When Co<sub>3</sub>Cu<sub>2</sub>O<sub>5</sub> (Pc) is calculated with r2SCAN+U, the energy relative to the most stable decomposition products is 48 meV atom⁻¹.
When Tc<sub>3</sub>Li<sub>6</sub>N<sub>6</sub>HF<sub>2</sub> (P6<sub>3</sub>/mcm) is calculated with r²SCAN, the crystallographic density D<sub>x</sub> is 4.90 g/cm3, the energy relative to the most stable decomposition products is 16 meV atom⁻¹ and the cohesive energy per atom is 4.54 eV atom⁻¹.
When BaGe<sub>2</sub>NbN<sub>5</sub> (P2<sub>1</sub>2<sub>1</sub>2<sub>1</sub>) is calculated with r²SCAN, the average volume per atom is 15.2 Å³/atom.
When PdCu<sub>3</sub>SbSe<sub>5</sub> (P4mm) is calculated with r2SCAN+rVV10, the average volume per atom is 19.6 Å³/atom.